Calculated properties

Cu2GaAlO4 (space group C2/m) / SevenNet-l3i5 (machine-learned potential) / Hill-averaged shear modulus G<sub>H</sub>: 62.33 GPa / Hill-averaged Young's modulus: 165.4 GPa
Fe2PtNi5 (space group Pmm2) / EAM (force field) / Hill-averaged shear modulus G<sub>H</sub>: 63.62 GPa / Hill-averaged Young's modulus: 170.2 GPa / Voigt-Reuss-Hill Poisson ratio ν<sub>VRH</sub>: 0.338 / v<sub>L</sub> (polycrystal): 4.851 km s⁻¹ / transverse wave speed c<sub>T</sub> in a polycrystalline solid: 2.402 km s⁻¹ / Debye temperature from elastic constants: 357.7 K